1. Cs2CuAmBr6 [Fm-3m]: r²SCAN+rVV10 Cs 5p orbital occupancy per atom 6.0, cesium 5p band centre (filled states only, Fermi level at zero) -8.28 eV, Cu 3d orbital occupancy per atom 9.7, copper 3d band centre (filled states only, Fermi level at zero) -1.41 eV, Am 6d orbital occupancy per atom 1.9, Am 5f orbital occupancy per atom 6.5
2. orthorhombic Ca5Sn2P6 [Pbam], tin-119 Mössbauer spectra: r²SCAN Sn isomer shift δ (vs. CaSnO3 or SnO2) 1.50 mm/s, ΔEQ(Sn) 0.35 mm/s, tin electric field gradient (Vzz) -3.87 ×10²¹ V/m², EFG asymmetry parameter η at the Sn site 0.72
3. Cs4KTl3Br8 [R-3m]: r²SCAN+rVV10 mean atomic volume 41.0 A^3/atom
4. K2NaTlO3 [P21/c]: r²SCAN mean K Bader volume 20.9 Å³, mean Na Bader volume 8.9 Å³, mean Tl Bader volume 21.7 Å³, mean O Bader volume 19.4 Å³
5. tetragonal InVI2F [P4/mmm]: r²SCAN+U+rVV10 fluorine electric field gradient (Vzz) 9.71 ×10²¹ V/m², EFG asymmetry parameter η at the F site 0.00
6. trigonal KAgPuCl6 [P-31c]: r²SCAN+rVV10 ΔE_hull 25 meV/atom, atomisation energy per atom 3.59 eV per atom, ρ 3.71 g/cm³, formation energy per atom including spin-orbit coupling -1.867 eV per atom
7. tetragonal SrLa2YFe [P4/mmm]: r²SCAN average net Bader charge per Sr atom 0.95 e, average net Bader charge per La atom 0.43 e, average net Bader charge per Y atom 0.42 e, average net Bader charge per Fe atom -2.18 e
8. Ca[B(OH)4]2·2H2O [P2/c]: r²SCAN+rVV10 rate of change of the band gap with pressure 105 meV/GPa, calculated band-gap deformation potential dE_g/d ln V -3.99 eV, calculated slope of the minimum direct gap vs. ln(V/V0) -3.99 eV, bulk modulus B 38.0 GPa
9. tetragonal Na2LiTaSe4 [P-42m]: r²SCAN+rVV10 average net Bader charge per Na atom 0.86 e, average net Bader charge per Li atom 0.88 e, average net Bader charge per Ta atom 1.80 e, average net Bader charge per Se atom -1.10 e
10. V3TeI4Br3 [P1]: r²SCAN+U+rVV10 volume magnetization μ0M 0.21 T
11. ScTa4Mn5 [P4/mmm]: r²SCAN magnetic moment at the Sc site -0.45 Bohr magnetons
12. orthorhombic La2Pt2Ga [Cmmm]: r²SCAN mean atomic volume 24.2 A^3/atom
13. tetragonal LaCuAsP [I4/mmm]: r²SCAN (ρλ)_max (worst transport axis) 406 ×10⁻¹⁶ Ω m²
14. rhombohedral SrPdCuIn [R3m]: r²SCAN minimum copper–indium bond distance d_min 2.67 Å, minimum palladium–indium bond distance d_min 2.67 Å, minimum strontium–copper bond distance d_min 2.99 Å
15. triclinic C13H10Br2FNO [P-1]: r²SCAN+rVV10 C 2p orbital occupancy per atom 2.7, occupied C 2p band centre relative to the VBM -5.20 eV, H 1s orbital occupancy per atom 0.7, occupied H 1s band centre relative to the VBM -6.12 eV, O 2p orbital occupancy per atom 4.6, occupied O 2p band centre relative to the VBM -3.42 eV
16. orthorhombic Mg4Pt [Pbam]: r²SCAN Drude plasma energy ħΩ_p 6.29 eV, root-mean-square Fermi velocity 9.07 ×10⁵ m/s, interconnect figure of merit ρλ 11.9 ×10⁻¹⁶ Ω m², lowest free-carrier plasma energy 5.64 eV, Drude plasma energy (maximum over directions) 6.70 eV, electrical resistivity times electron mean free path (ρ·λ) for transport along the best axis 11.0 ×10⁻¹⁶ Ω m²
17. sigma-nickel(II) pyrophosphate: r²SCAN+U G-modulus 73.0 GPa, elastic modulus 186 GPa, negative ratio of transverse to axial strain 0.27, ρ 4.23 g/cm³, bulk modulus B 136 GPa, universal anisotropy index (5G_V/GR + KV/KR − 6) 0.45 [experiment: Ni2P2O7 (β, C2/m): density 4.1698 g/cm³ (single crystal, 853 K, X-ray density, high-temperature Weissenberg X-ray)]
18. monoclinic Pd13Ga5 [C2/m]: r²SCAN mean Pd Bader volume 15.9 Å³, mean Ga Bader volume 11.5 Å³
19. tetragonal Ti5NiRu4 [P4/mmm]: r²SCAN mean Ti Bader volume 9.3 Å³, mean Ni Bader volume 16.5 Å³, mean Ru Bader volume 19.8 Å³
20. RbNi2Se3 [R-3m]: HSE06 calculated energy band gap 1.03 eV
21. tetragonal Pd2CuAgAu4 [P4/mmm]: r²SCAN Au 5d orbital occupancy per atom 9.8, gold 5d band centre (filled states only, Fermi level at zero) -4.27 eV
22. Sr2CoMoO6 [P-1]: r²SCAN+U shifted to the HSE06 gap long-wavelength refractive index 2.32, electronic part of the relative permittivity (εel) 5.38, n at 589 nm 2.49, birefringence in the long-wavelength limit 0.010, double refraction for 589 nm light 0.017, photon energy hν at the 1 per micron onset of direct absorption 2.80 eV
23. orthorhombic ordered Ti3In0.25Ga0.75 [Pmmm]: r²SCAN mean atomic volume 16.7 A^3/atom
24. tetragonal Pd2NbGa [P4/mmm]: r²SCAN unscreened plasma energy of the conduction electrons 5.90 eV, smallest principal Drude plasma energy ħω_p 5.38 eV, ħω of the lowest plasmon 12.38 eV, −ε′/ε″ (633 nm) 0.38, absorptance averaged over the solar spectrum in the opaque limit 38 %, VLT (10 nm film) 31 %
25. triclinic C26H24N2O10S2Zn [P-1]: r²SCAN+rVV10 calculated minimum direct band gap 2.68 eV
26. monoclinic Zr2Te3 [C2/m]: r²SCAN+rVV10 interband ε2 at 3 eV 7.8, interband ε2 at 5 eV 9.6
27. rhombohedral CaNi2Ga [R-3m]: r²SCAN real part ε1 of the complex permittivity for 633 nm light -1.6, Im(ε) at 633 nm 11
28. NbVPd [P-1]: r²SCAN niobium electric field gradient (Vzz) 3.28 ×10²¹ V/m², EFG asymmetry parameter η at the Nb site 0.83, magnitude of e²qQ/h at the Nb site 25.4 MHz, frequency of the uppermost Nb NQR line 3.98 MHz, vanadium electric field gradient (Vzz) -1.97 ×10²¹ V/m², EFG asymmetry parameter η at the V site 0.41
29. triclinic Sr3PaV2O9 [P1]: r²SCAN+U minimum vanadium–oxygen bond distance d_min 1.81 Å, minimum protactinium–oxygen bond distance d_min 2.12 Å, minimum strontium–oxygen bond distance d_min 2.56 Å
30. triclinic ZnSnF4 [P-1]: r²SCAN G-modulus 28.0 GPa, elastic modulus 66.6 GPa, negative ratio of transverse to axial strain 0.19, ρ 5.28 g/cm³, bulk modulus B 33.7 GPa, universal anisotropy index (5G_V/GR + KV/KR − 6) 0.71
31. rhombohedral Sc4C2O [R-3m]: r²SCAN unscreened plasma energy of the conduction electrons 2.74 eV, smallest principal Drude plasma energy ħω_p 0.87 eV, ħω of the lowest plasmon 7.31 eV, absorptance averaged over the solar spectrum in the opaque limit 63 %, VLT (10 nm film) 46 %, spectral width of the hyperbolic regime 0.30 eV
32. tetragonal Ta2VMo [P4/mmm]: r²SCAN (ρλ)_max (worst transport axis) 11.3 ×10⁻¹⁶ Ω m²